Computed values

Calculations on the reaction Ru(tmm)(CO)3* → Ru(CO)3* + tmm* on Ru(0001) precovered with 10.1 H per nm² (1.59 nm² cell, tmm: trimethylenemethane) with harmonic transition-state theory on RPBE//rev-vdW-DF2 (remark: an adsorbed state may be short-lived; the search may have missed a lower arrangement of the layer; DFT didn't follow the whole path; may be too fast, as any rise to the separated fragments isn't counted) yield a log10 of the forward rate constant in s⁻¹ (200 °C) of 6.1, a log10 of the forward rate constant in s⁻¹ (300 °C) of 7.3 and a log10 of the forward rate constant in s⁻¹ (400 °C) of 8.1.
Calculations on the reaction NiCp2* + H* → Ni(Cp)* + CpH* on Si-terminated NiSi2(111) with harmonic transition-state theory on r2SCAN+rVV10//rev-vdW-DF2 (remark: the same calculation in rev-vdW-DF2 missed its lab check on barriers; the path may rise further; only an estimate, as no saddle converged) yield a log10 of the forward rate constant in s⁻¹ (200 °C, per site at unit coverages) of 7.5, a log10 of the forward rate constant in s⁻¹ (300 °C, per site at unit coverages) of 8.6, a log10 of the forward rate constant in s⁻¹ (400 °C, per site at unit coverages) of 9.3 and a log10 of the backward rate constant in s⁻¹ (300 °C, per site at unit coverages) of -9.4.
Calculations on CH₃C(CH)NC(ads) → CH₃CCH(ads) + CN(ads) on mixed-terminated (Ni/Si) NiSi(111) with harmonic transition-state theory on optB88-vdW//rev-vdW-DF2 (remark: the same calculation in rev-vdW-DF2 missed its lab check on barriers; the surface itself rearranges) yield a log10 of the forward rate constant in s⁻¹ (200 °C) of 6.6, a log10 of the forward rate constant in s⁻¹ (300 °C) of 7.8 and a log10 of the forward rate constant in s⁻¹ (400 °C) of 8.7.
With harmonic transition-state theory on RPBE//rev-vdW-DF2, we obtain for the reaction Ti(HN(CH3)2)(N(CH3)2)2Cp(NH)* → Ti(N(CH3)2)2Cp(NH)* + HN(CH3)2* on N/Ti-terminated TiN(100) (remark: the barrier may be far too high, as the path may not begin at the reactant's lowest pose) a log10 of the forward rate constant in s⁻¹ (200 °C) of 8.5, a log10 of the forward rate constant in s⁻¹ (300 °C) of 9.5, a log10 of the forward rate constant in s⁻¹ (400 °C) of 10.2 and a log10 of the backward rate constant in s⁻¹ (300 °C, per site at unit coverages) of 4.6.
With harmonic transition-state theory on RPBE//rev-vdW-DF2, we obtain for the surface reaction Si₂H₆* + F* → SiH₃SiH₂* + HF* on the Si-terminated (111) surface of C54 TiSi₂ a log10 of the forward rate constant in s⁻¹ (200 °C, per site at unit coverages) of -4.9, a log10 of the forward rate constant in s⁻¹ (300 °C, per site at unit coverages) of -1.8, a log10 of the forward rate constant in s⁻¹ (400 °C, per site at unit coverages) of 0.4 and a log10 of the backward rate constant in s⁻¹ (300 °C, per site at unit coverages) of 3.9.
Calculations on the reaction Al(CH3CH(CH2)CH3)(Me-amd)* → Al(Me-amd)* + CH3CH(CH2)CH3* on Al-terminated θ-CuAl2(001) (Me-amd: N,N'-dimethylacetamidinate) with harmonic transition-state theory on optB88-vdW//rev-vdW-DF2 (remark: the same calculation in rev-vdW-DF2 missed its lab check on barriers) yield a log10 of the forward rate constant in s⁻¹ (200 °C) of 4.4, a log10 of the forward rate constant in s⁻¹ (300 °C) of 5.8, a log10 of the forward rate constant in s⁻¹ (400 °C) of 6.7 and a log10 of the backward rate constant in s⁻¹ (300 °C, per site at unit coverages) of 7.7.
With harmonic transition-state theory on rev-vdW-DF2, we obtain for the reaction Mo(CH2CHCH2)Cp(CO)2* + O* → Mo(CH2CCH2)Cp(CO)2* + OH* on Mo(111) (remark: this method missed its lab check on barriers) a log10 of the forward rate constant in s⁻¹ (200 °C, per site at unit coverages) of 3.2, a log10 of the forward rate constant in s⁻¹ (300 °C, per site at unit coverages) of 4.9, a log10 of the forward rate constant in s⁻¹ (400 °C, per site at unit coverages) of 6.2 and a log10 of the backward rate constant in s⁻¹ (300 °C, per site at unit coverages) of -2.9.
With harmonic transition-state theory on rev-vdW-DF2, we obtain for SiCl₂N(C(CH₃)(NCH₃))(CH₃)* → Me-amd* + SiCl₂* on the Si-terminated CoSi₂(111) surface (Me-amd: N,N'-dimethylacetamidinate) (remark: this method missed its lab check on barriers) a log10 of the forward rate constant in s⁻¹ (200 °C) of 4.6, a log10 of the forward rate constant in s⁻¹ (300 °C) of 6.0, a log10 of the forward rate constant in s⁻¹ (400 °C) of 6.9 and a log10 of the backward rate constant in s⁻¹ (300 °C, per site at unit coverages) of 8.3.
Calculations on CH₃C(O)CH₂O* → CH₂C(O)CH₂O* + H* on Cu(111) with harmonic transition-state theory on rev-vdW-DF2 (remark: this method missed its lab check on barriers) yield a log10 of the forward rate constant in s⁻¹ (200 °C) of 1.1, a log10 of the forward rate constant in s⁻¹ (300 °C) of 3.0, a log10 of the forward rate constant in s⁻¹ (400 °C) of 4.3 and a log10 of the backward rate constant in s⁻¹ (300 °C, per site at unit coverages) of 7.5.
With harmonic transition-state theory on optB88-vdW//rev-vdW-DF2, we obtain for the reaction Al(CH3)3Cl* → Al(CH3)3* + Cl* on Rh(111) (remark: the same calculation in rev-vdW-DF2 missed its lab check on barriers; a pose with a barely broken bond is lower; an earlier saddle may be higher; the saddle is mainly another motion than the bond's breaking; further bonds break past the saddle) a log10 of the forward rate constant in s⁻¹ (200 °C) of 9.1, a log10 of the forward rate constant in s⁻¹ (300 °C) of 9.8 and a log10 of the forward rate constant in s⁻¹ (400 °C) of 10.2.
With harmonic transition-state theory on optB88-vdW//rev-vdW-DF2, we obtain for Si₂Cl₆* → 2 SiCl₃* on Si-terminated Mo₃Si(110) (remark: the same calculation in rev-vdW-DF2 missed its lab check on barriers; only an estimate, as no saddle converged) a log10 of the forward rate constant in s⁻¹ (200 °C) of 10.9, a log10 of the forward rate constant in s⁻¹ (300 °C) of 11.3, a log10 of the forward rate constant in s⁻¹ (400 °C) of 11.6, a log10 of the backward rate constant in s⁻¹ (300 °C, per site at unit coverages) of -6.2 and a log10 of the reaction probability per collision from the gas (300 °C) of -0.2.
Calculations on the surface reaction HCl* + O* → OH* + Cl* on the Co/Si-terminated CoSi(100) surface with harmonic transition-state theory on rev-vdW-DF2 (remark: this method missed its lab check on barriers; no saddle, as the path falls straight to the products) yield a log10 of the forward rate constant in s⁻¹ (200 °C, per site at unit coverages) of 11.1, a log10 of the forward rate constant in s⁻¹ (300 °C, per site at unit coverages) of 11.2, a log10 of the forward rate constant in s⁻¹ (400 °C, per site at unit coverages) of 11.3 and a log10 of the backward rate constant in s⁻¹ (300 °C, per site at unit coverages) of 2.8.
Calculations on the reaction NiCp2* + H* → Ni(Cp)* + CpH* on Ni-terminated δ-Ni2Si(100) (axes b < a < c) with harmonic transition-state theory on rev-vdW-DF2 (remark: this method missed its lab check on barriers; the path may rise further; only an estimate, as no saddle converged) yield a log10 of the forward rate constant in s⁻¹ (200 °C, per site at unit coverages) of 1.0, a log10 of the forward rate constant in s⁻¹ (300 °C, per site at unit coverages) of 3.2, a log10 of the forward rate constant in s⁻¹ (400 °C, per site at unit coverages) of 4.8 and a log10 of the backward rate constant in s⁻¹ (300 °C, per site at unit coverages) of -19.5.
With harmonic transition-state theory on r2SCAN+rVV10//rev-vdW-DF2, we obtain for the surface reaction cyclo[CH(CH₃)CH₂CH₂CH₂CH₂](ads) → cyclo[C(CH₃)CH₂CH₂CH₂CH₂](ads) + H(ads) on Ir(111) (remark: the same calculation in rev-vdW-DF2 missed its lab check on barriers) a log10 of the forward rate constant in s⁻¹ (200 °C) of 5.5, a log10 of the forward rate constant in s⁻¹ (300 °C) of 6.7, a log10 of the forward rate constant in s⁻¹ (400 °C) of 7.5, a log10 of the backward rate constant in s⁻¹ (300 °C, per site at unit coverages) of 5.8 and a log10 of the reaction probability per collision from the gas (300 °C) of -1.2.
Calculations on the reaction CH* → C* + H* on Si-terminated NbSi₂(101̄2) with harmonic transition-state theory on rev-vdW-DF2 (remark: this method missed its lab check on barriers) yield a log10 of the forward rate constant in s⁻¹ (200 °C) of -1.7, a log10 of the forward rate constant in s⁻¹ (300 °C) of 0.9, a log10 of the forward rate constant in s⁻¹ (400 °C) of 2.7 and a log10 of the backward rate constant in s⁻¹ (300 °C, per site at unit coverages) of 5.0.
With harmonic transition-state theory on optB88-vdW//rev-vdW-DF2, we obtain for the reaction Pt(CH3)(CO)2* → Pt(CH3)(CO)* + CO* on Si-terminated PtSi(011) (axes b < a < c) (remark: the same calculation in rev-vdW-DF2 missed its lab check on barriers) a log10 of the forward rate constant in s⁻¹ (200 °C) of 11.1, a log10 of the forward rate constant in s⁻¹ (300 °C) of 11.5 and a log10 of the forward rate constant in s⁻¹ (400 °C) of 11.8.
With harmonic transition-state theory on r2SCAN+rVV10//rev-vdW-DF2, we obtain for the elementary step CH₃C(CH₂)CH₂* + O* → CH₃C(CH)CH₂* + OH* on W(110) (remark: the same calculation in rev-vdW-DF2 missed its lab check on barriers) a log10 of the forward rate constant in s⁻¹ (200 °C, per site at unit coverages) of -1.7, a log10 of the forward rate constant in s⁻¹ (300 °C, per site at unit coverages) of 0.9, a log10 of the forward rate constant in s⁻¹ (400 °C, per site at unit coverages) of 2.7 and a log10 of the backward rate constant in s⁻¹ (300 °C, per site at unit coverages) of 8.2.
Calculations on the reaction Ti(CH3)CpCl2* + H* → TiCpCl2* + CH4* on Al-terminated γ-TiAl(110) with harmonic transition-state theory on RPBE//rev-vdW-DF2 (remark: the barrier may be far too high, as the path may not begin at the reactant's lowest pose) yield a log10 of the forward rate constant in s⁻¹ (200 °C, per site at unit coverages) of -0.6, a log10 of the forward rate constant in s⁻¹ (300 °C, per site at unit coverages) of 1.9 and a log10 of the forward rate constant in s⁻¹ (400 °C, per site at unit coverages) of 3.6.
With harmonic transition-state theory on optB88-vdW//rev-vdW-DF2, we obtain for SiCl₂SiCl₃* decomposition to SiCl₃* and SiCl₂* over the Si-terminated (210) facet of TiSi (lattice parameters ordered b < c < a) (remark: the same calculation in rev-vdW-DF2 missed its lab check on barriers; an earlier saddle may be higher) a log10 of the forward rate constant in s⁻¹ (200 °C) of 5.6, a log10 of the forward rate constant in s⁻¹ (300 °C) of 6.8, a log10 of the forward rate constant in s⁻¹ (400 °C) of 7.6 and a log10 of the backward rate constant in s⁻¹ (300 °C, per site at unit coverages) of 2.1.
Calculations on the dissociation of adsorbed C₂H₅ into adsorbed CH₃ and CH₂ on the Si-terminated Mo₅Si₃(110) surface with harmonic transition-state theory on optB88-vdW//rev-vdW-DF2 (remark: the same calculation in rev-vdW-DF2 missed its lab check on barriers) yield a log10 of the forward rate constant in s⁻¹ (200 °C) of -10.2, a log10 of the forward rate constant in s⁻¹ (300 °C) of -6.2, a log10 of the forward rate constant in s⁻¹ (400 °C) of -3.4 and a log10 of the backward rate constant in s⁻¹ (300 °C, per site at unit coverages) of -6.2.
Calculations on (CH₃)₃CNH(ads) → (CH₃)₃CN(ads) + H(ads) on hexagonal MoSi₂(101̄1) (Si termination) with harmonic transition-state theory on optB88-vdW//rev-vdW-DF2 (remark: the same calculation in rev-vdW-DF2 missed its lab check on barriers) yield a log10 of the forward rate constant in s⁻¹ (200 °C) of 3.4, a log10 of the forward rate constant in s⁻¹ (300 °C) of 5.2, a log10 of the forward rate constant in s⁻¹ (400 °C) of 6.5 and a log10 of the backward rate constant in s⁻¹ (300 °C, per site at unit coverages) of 3.7.
With harmonic transition-state theory on RPBE//rev-vdW-DF2, we obtain for RuH₂* + H* → RuH* + H₂* on Ru/Si-terminated CsCl-type RuSi(110) (remark: the path may rise further; only an estimate, as no saddle converged) a log10 of the forward rate constant in s⁻¹ (200 °C, per site at unit coverages) of 6.4, a log10 of the forward rate constant in s⁻¹ (300 °C, per site at unit coverages) of 7.4, a log10 of the forward rate constant in s⁻¹ (400 °C, per site at unit coverages) of 8.2 and a log10 of the backward rate constant in s⁻¹ (300 °C, per site at unit coverages) of 11.4.
With harmonic transition-state theory on RPBE//rev-vdW-DF2, we obtain for the dissociation of adsorbed Al(CH₃)₃Cl into adsorbed Al(CH₃)₂Cl and CH₃ on the Al-terminated RuAl(100) surface (remark: an adsorbate has partly split; only an estimate, as no saddle converged) a log10 of the forward rate constant in s⁻¹ (200 °C) of 10.0, a log10 of the forward rate constant in s⁻¹ (300 °C) of 10.6 and a log10 of the forward rate constant in s⁻¹ (400 °C) of 11.0.
Calculations on the reaction CO2* → CO* + O* on Si-terminated MnP-type RhSi(011) (axes b < a < c) with harmonic transition-state theory on r2SCAN+rVV10//rev-vdW-DF2 (remark: the same calculation in rev-vdW-DF2 missed its lab check on barriers) yield a log10 of the forward rate constant in s⁻¹ (200 °C) of 6.2, a log10 of the forward rate constant in s⁻¹ (300 °C) of 7.5, a log10 of the forward rate constant in s⁻¹ (400 °C) of 8.4, a log10 of the backward rate constant in s⁻¹ (300 °C, per site at unit coverages) of 11.1 and a log10 of the reaction probability per collision from the gas (300 °C) of -1.0.
With harmonic transition-state theory on rev-vdW-DF2, we obtain for the dissociation of adsorbed CHCHCH into adsorbed C₂H₂ and CH on the Si-terminated TaSi₂(101̄2) surface (remark: this method missed its lab check on barriers; the surface itself rearranges) a log10 of the forward rate constant in s⁻¹ (200 °C) of 4.3, a log10 of the forward rate constant in s⁻¹ (300 °C) of 5.8, a log10 of the forward rate constant in s⁻¹ (400 °C) of 6.9 and a log10 of the backward rate constant in s⁻¹ (300 °C, per site at unit coverages) of 7.3.
With harmonic transition-state theory on RPBE//rev-vdW-DF2, we obtain for the reaction Hf(N(CH3)2)2* → Hf(N(CH3)2)* + N(CH3)2* on Hf/N-terminated HfN(100) (remark: the program warned about an electronic state) a log10 of the forward rate constant in s⁻¹ (200 °C) of -2.8, a log10 of the forward rate constant in s⁻¹ (300 °C) of -0.1, a log10 of the forward rate constant in s⁻¹ (400 °C) of 1.9 and a log10 of the backward rate constant in s⁻¹ (300 °C, per site at unit coverages) of 6.5.
With harmonic transition-state theory on r2SCAN+rVV10//rev-vdW-DF2, we obtain for the reaction Al(CH₃)₃* + RhCl(PF₃)₂* → Al(CH₃)₃Cl* + Rh(PF₃)₂* on the Al/Rh-terminated RhAl(110) surface (remark: the same calculation in rev-vdW-DF2 missed its lab check on barriers; only an estimate, as no saddle converged) a log10 of the forward rate constant in s⁻¹ (200 °C, per site at unit coverages) of 10.8, a log10 of the forward rate constant in s⁻¹ (300 °C, per site at unit coverages) of 10.9 and a log10 of the forward rate constant in s⁻¹ (400 °C, per site at unit coverages) of 10.9.
Calculations on the reaction AlHF2* → AlF2* + H* on Al-terminated Al3Ta(110) with harmonic transition-state theory on rev-vdW-DF2 (remark: this method missed its lab check on barriers) yield a log10 of the forward rate constant in s⁻¹ (200 °C) of 5.9, a log10 of the forward rate constant in s⁻¹ (300 °C) of 7.3, a log10 of the forward rate constant in s⁻¹ (400 °C) of 8.3 and a log10 of the reaction probability per collision from the gas (300 °C) of 0.0.
Calculations on cleavage of fluorine from surface-bound SiClF, with SiCl and F both staying adsorbed, on tetragonal WSi₂(112) terminated by silicon with harmonic transition-state theory on optB88-vdW//rev-vdW-DF2 (remark: the same calculation in rev-vdW-DF2 missed its lab check on barriers) yield a log10 of the forward rate constant in s⁻¹ (200 °C) of 4.7, a log10 of the forward rate constant in s⁻¹ (300 °C) of 6.1, a log10 of the forward rate constant in s⁻¹ (400 °C) of 7.1 and a log10 of the backward rate constant in s⁻¹ (300 °C, per site at unit coverages) of 4.2.